A neutral tungsten-on-tellurium antisite defect (site 6 of 7) in V₃WSeTe₇ (R3m) (pure-element reservoirs, 36-atom supercell) was studied in PET-OMat-S (machine-learned potential) (remark: doubtful: it includes the strain energy of another functional's geometry), where its formation energy equals 3.57 eV.
Within BEEF-vdW, a neutral Ge-on-Au antisite (next to 10 Au and 2 Ge) in Au8Ge (I4/mmm) (27-atom cell, Ge-rich) (remark: doubtful: it includes the strain energy of another functional's geometry) is found to have a formation energy of 0.51 eV.
A neutral rhodium monovacancy in RhCuLi₂O₄ (P2/m) (pure-element reservoirs, 32-atom supercell) was studied in r2SCAN, where its formation energy equals 3.27 eV.
Within r2SCAN, a neutral platinum-on-rhodium antisite defect (4-fold site) in Sn₄PtRh₃Ca₂ (P4̄m2) (pure-element reservoirs, 30-atom supercell) is found to have a formation energy of -0.08 eV.